Crystal	Symmetry	System	Theory	Remark	Result
CaBiS<sub>2</sub>Br	C2/m	-	GGA-PBEsol	-	m<sub>h</sub>* (harmonic average over directions) 2.325 m_e; Voigt–Reuss–Hill shear modulus 18.61 GPa; modulus of elasticity (Hill average) 47.34 GPa; Poisson's ratio from the Hill-averaged bulk and shear moduli 0.272; v<sub>L</sub> (polycrystal) 3.470 km/s
ScPt<sub>5</sub>Zn<sub>4</sub>	P4/mmm	-	SOGGA	-	DOS near E<sub>F</sub> (about ±0.2 eV) 0.325 states/eV per atom
Zr<sub>7</sub>P<sub>4</sub>	P-1	Se<sub>P</sub> defect (site 4 of 4), substitution level 1/16	HSE06 hybrid DFT	-	substitution energy 0.56 eV
(110) RuFeRhGa surface	F-43m	d<sub>slab</sub> = 8.4 Å	PBEsol+DMFT	-	max. long-lived d moment (PM state) 2.800 μ_B; instantaneous d-shell moment (maximum over sites) 2.970 μ_B
Sc<sub>6</sub>Sn<sub>2</sub>Ge	P31m	-	BEEF-vdW	-	DOS near E<sub>F</sub> (about ±0.4 eV) 1.329 states/eV per atom
(010) CaAs<sub>2</sub> surface	Pnma	d<sub>slab</sub> = 3.8 Å	r2SCAN meta-GGA	-	average nearest-neighbor distance 2.503 Å; vertical distance between the film's topmost and bottommost nuclei 2.340 Å; smallest interatomic separation 2.332 Å
PdZrSb<sub>2</sub>	-	(100) slab, ~8 Å thick, indexed on the ordered crystal's axes, outermost Sb replaced by Bi	DFT-LDA	-	E<sub>vac</sub> − E<sub>F</sub> 4.20 eV
(110) LaYRuPd surface	F-43m	d<sub>slab</sub> = 4.9 Å	r2SCAN meta-GGA	-	surface energy σ 0.90 J/m^2
InGa<sub>2</sub>P<sub>3</sub>	P2	P<sub>In</sub><sup>0</sup> defect, 24-atom host supercell	MGGAC	-	calculated maximum gap around the Fermi energy 0.679 eV; calculated gap between the highest occupied and lowest unoccupied levels 0.000 eV
Hf3Zr2S6Se4	P3m1	neutral Hf vacancy (next to 6 Se), 45-atom cell	r2SCAN+rVV10	doubtful: the moment doesn't fit the electron count, so bands are partly filled on this k-mesh	total spin moment per cell 3 μ_B; highest spin moment of any atom 0.379 μ_B
In<sub>4</sub>AsPSb<sub>2</sub>	I-4	-	PET-OMAD-S (machine-learned potential)	-	compression modulus 48 GPa
BaMoO<sub>3</sub>	P6<sub>3</sub>/mmc	V<sub>O</sub><sup>0</sup> defect (site 1 of 2), 40-atom host supercell	r2SCAN meta-GGA	-	avg. 1NN radial relaxation around the defect (+ outward, − inward) -0.020 Å; largest displacement magnitude among host-lattice atoms 0.070 Å
Ga<sub>4</sub>Al<sub>2</sub>N<sub>5</sub>P	Cm	Ga<sub>Al</sub><sup>0</sup> defect (next to 4 N), 36-atom host supercell	r2SCAN meta-GGA	-	avg. 1NN radial relaxation around the defect (+ outward, − inward) 0.049 Å; largest displacement magnitude among host-lattice atoms 0.053 Å
Mg2GeO4	Pbam	(010) surface, 18.0 Å film	MACE-MPA-0+D3(BJ) (machine-learned potential)	-	surface energy σ 1.62 J/m^2
Pt<sub>9</sub>ZnIn<sub>2</sub>	P4/mmm	Cd<sub>In</sub> defect, substitution level 1/4	MS1	doubtful: it includes the strain energy of another functional's geometry	substitution energy 0.93 eV
YNbN<sub>2</sub>	Pnma	-	vdW-DF3-opt2	doubtful: it includes the strain energy of another functional's geometry	formation energy -1.66 eV per atom